compound & space group & case & functional & remark & Bader charge of the Pd atom in charge state +4 [e] & Bader charge of the Pd atom in charge state +3 [e] & Bader charge of the Pd atom in charge state +2 [e] \\
\hline
tetragonal barium metatitanate & #99 & Pd interstitial defect (Pd(i)) & r2SCAN & the perfect host is probably unstable at 0 K & 1.04 & 0.95 & 0.78 \\